DFT results

Calculations on cubic CsPbBr3 (100) on an AgAlO2 (10-10) substrate with r2SCAN+rVV10 yield an interfacial work of separation of 0.589 J/m2, a minimum distance across the interface d_min of 2.64 Å and an interfacial dipole of -0.294 eV.

With r2SCAN+rVV10, we obtain for ThSiO4 (110) on a ZnO (10-10) substrate an interfacial work of separation of 1.07 J/m2, a minimum distance across the interface d_min of 1.95 Å and an interfacial dipole of 0.0408 eV.

Calculations on Sb2AsS2 (20-1) on a NaCl (110) substrate with r2SCAN+rVV10 yield an interfacial work of separation of 0.384 J/m2, a minimum distance across the interface d_min of 2.98 Å and an interfacial dipole of -0.0803 eV.

With r2SCAN+rVV10, we obtain for I41md NbP(103) on Im-3m W(110) an interfacial work of separation of 4.49 J/m2, a minimum distance across the interface d_min of 2.37 Å and a contact potential across the interface of 0.0225 eV.

Calculations on P63/m Ti3Se4(10-10) on P63/mmc MoS2(0001) with r2SCAN+rVV10 (remark: this method failed a lab check: work of separation) yield an interfacial work of separation of 0.633 J/m2.

Calculations on CaSe (100) on a Na3As (0001) substrate with r2SCAN+rVV10 yield an interfacial work of separation of 0.506 J/m2, a minimum distance across the interface d_min of 2.74 Å and an interfacial dipole of 0.914 eV.

With r2SCAN+rVV10, we obtain for FeRh (110) on a HoRh (110) substrate an interfacial work of separation of 3.40 J/m2, a minimum distance across the interface d_min of 2.58 Å and a contact potential across the interface of 1.22 eV.

With r2SCAN+rVV10, we obtain for TlBr (110) on a monoclinic Al2O3 (100) substrate, fit 2 an interfacial work of separation of 0.489 J/m2, a minimum distance across the interface d_min of 2.83 Å and an interfacial dipole of -0.103 eV.

With r2SCAN+rVV10, we obtain for P-43m Cu3TaS4(100) on Fdd2 Ag2O3(010) an interfacial work of separation of 1.64 J/m2, a minimum distance across the interface d_min of 1.68 Å and an interfacial dipole of -0.340 eV.

Calculations on GaF3 (10-14) on a Sc2O3 (110) substrate with r2SCAN+rVV10 yield an interfacial work of separation of 2.04 J/m2, a minimum distance across the interface d_min of 1.88 Å and an interfacial dipole of 4.24 eV.

Calculations on ZnGa2O4 (111) on an Al4C3 (0001) substrate with r2SCAN+rVV10 yield an interfacial work of separation of 2.07 J/m2, a minimum distance across the interface d_min of 1.90 Å and an interfacial dipole of -0.299 eV.

With r2SCAN+rVV10, we obtain for CoPt (100) on a ScS (100) substrate, fit 2 an interfacial work of separation of 2.86 J/m2, a minimum distance across the interface d_min of 2.42 Å and a contact potential across the interface of 1.88 eV.